Calculated properties

Formula, Space group, Functional, Result
copper(II) cyanamide, Cmcm, r2SCAN, distance between the nearest carbon and nitrogen atoms 1.23 Å; distance between the nearest copper and nitrogen atoms 2.00 Å
BaMoO3, C2221, r2SCAN+U, distance between the nearest molybdenum and oxygen atoms 1.99 Å; distance between the nearest barium and oxygen atoms 2.89 Å
IrAsS, Pca21, r2SCAN, distance between the nearest arsenic and sulfur atoms 2.31 Å; distance between the nearest iridium and sulfur atoms 2.41 Å
CuInTeS, Cc, r2SCAN+rVV10, distance between the nearest copper and sulfur atoms 2.28 Å; distance between the nearest indium and sulfur atoms 2.51 Å; distance between the nearest copper and tellurium atoms 2.59 Å
thallium bismuth ditelluride, R-3m, r2SCAN+rVV10, distance between the nearest bismuth and tellurium atoms 3.15 Å; distance between the nearest thallium and tellurium atoms 3.38 Å
plumbic oxide, Pnma, r2SCAN, distance between the nearest lead and oxygen atoms 2.20 Å
6R-tantalum disulphide, -, r2SCAN+rVV10, distance between the nearest tantalum and sulfur atoms 2.46 Å
NaTl2MoF6, Fm-3m, r2SCAN+U, distance between the nearest molybdenum and fluorine atoms 2.06 Å; distance between the nearest sodium and fluorine atoms 2.24 Å; distance between the nearest thallium and fluorine atoms 3.05 Å
Al2Ti7O15, C2/m, r2SCAN+U, distance between the nearest aluminum and oxygen atoms 1.75 Å; distance between the nearest titanium and oxygen atoms 1.85 Å
Li2NiW2O8, P-1, r2SCAN+U, distance between the nearest tungsten and oxygen atoms 1.77 Å; distance between the nearest lithium and oxygen atoms 1.97 Å; distance between the nearest nickel and oxygen atoms 2.04 Å
Ag2MnF8, C2/m, r2SCAN+U, distance between the nearest manganese and fluorine atoms 1.81 Å; distance between the nearest silver and fluorine atoms 2.03 Å
Cu2Mg(PO4)2, P1, r2SCAN, distance between the nearest phosphorus and oxygen atoms 1.51 Å; distance between the nearest copper and oxygen atoms 1.91 Å; distance between the nearest magnesium and oxygen atoms 1.99 Å
Y4TiSi2O9F6, Cmcm, r2SCAN, distance between the nearest silicon and oxygen atoms 1.62 Å; distance between the nearest titanium and oxygen atoms 1.88 Å; distance between the nearest yttrium and fluorine atoms 2.19 Å
CoUO4, Imma, r2SCAN+U, distance between the nearest uranium and oxygen atoms 1.95 Å; distance between the nearest cobalt and oxygen atoms 1.99 Å
NaZnP, P4/nmm, r2SCAN, distance between the nearest zinc and phosphorus atoms 2.48 Å; distance between the nearest sodium and phosphorus atoms 2.97 Å
rhombohedral CsGeBr3, R3m, r2SCAN+rVV10, distance between the nearest germanium and bromine atoms 2.55 Å; distance between the nearest cesium and bromine atoms 3.92 Å
magnesium zirconium trioxide, R3c, r2SCAN, distance between the nearest zirconium and oxygen atoms 2.04 Å; distance between the nearest magnesium and oxygen atoms 2.05 Å
Ca2MgPN, P4/mmm, r2SCAN, distance between the nearest magnesium and nitrogen atoms 2.06 Å; distance between the nearest calcium and nitrogen atoms 2.38 Å; distance between the nearest calcium and phosphorus atoms 3.15 Å
copper(II) niobate, P-1, r2SCAN, distance between the nearest niobium and oxygen atoms 1.79 Å; distance between the nearest copper and oxygen atoms 1.95 Å
BaCo2F6, P-31m, r2SCAN+U, distance between the nearest cobalt and fluorine atoms 2.05 Å; distance between the nearest barium and fluorine atoms 2.60 Å
LuCuO3, Pnma, r2SCAN, distance between the nearest copper and oxygen atoms 1.83 Å; distance between the nearest lutetium and oxygen atoms 2.24 Å
KPt2S3, R-3m, r2SCAN, distance between the nearest platinum and sulfur atoms 2.34 Å; distance between the nearest potassium and sulfur atoms 3.30 Å
K4Fe2O5, P21/c, r2SCAN+U, distance between the nearest iron and oxygen atoms 1.83 Å; distance between the nearest potassium and oxygen atoms 2.61 Å
La3AgO6, P2/m, r2SCAN, distance between the nearest silver and oxygen atoms 2.00 Å; distance between the nearest lanthanum and oxygen atoms 2.33 Å
Cu2ZnSiTe3S, Cm, r2SCAN, distance between the nearest silicon and sulfur atoms 2.20 Å; distance between the nearest copper and sulfur atoms 2.28 Å; distance between the nearest zinc and sulfur atoms 2.42 Å; distance between the nearest silicon and tellurium atoms 2.54 Å
MgZnO2, P3m1, r2SCAN, distance between the nearest zinc and oxygen atoms 1.86 Å; distance between the nearest magnesium and oxygen atoms 1.98 Å
sidorenkite (sodium manganese carbonophosphate), -, r2SCAN+U, distance between the nearest carbon and oxygen atoms 1.28 Å; distance between the nearest phosphorus and oxygen atoms 1.54 Å; distance between the nearest manganese and oxygen atoms 2.09 Å; distance between the nearest sodium and oxygen atoms 2.31 Å
lithium tetrafluoroaurate, C2/c, r2SCAN, distance between the nearest gold and fluorine atoms 1.93 Å; distance between the nearest lithium and fluorine atoms 1.95 Å
Ba2CaCuFe2F14, C2/c, r2SCAN+U, distance between the nearest copper and fluorine atoms 1.87 Å; distance between the nearest iron and fluorine atoms 1.91 Å; distance between the nearest calcium and fluorine atoms 2.27 Å; distance between the nearest barium and fluorine atoms 2.67 Å
Ba3ZnTa2O9, P-3m1, r2SCAN, distance between the nearest tantalum and oxygen atoms 1.93 Å; distance between the nearest zinc and oxygen atoms 2.14 Å; distance between the nearest barium and oxygen atoms 2.88 Å
Li2SrTa2O7, Cmcm, r2SCAN, distance between the nearest tantalum and oxygen atoms 1.86 Å; distance between the nearest lithium and oxygen atoms 2.01 Å; distance between the nearest strontium and oxygen atoms 2.53 Å
Ta3Se4, P63/m, r2SCAN, distance between the nearest tantalum and selenium atoms 2.59 Å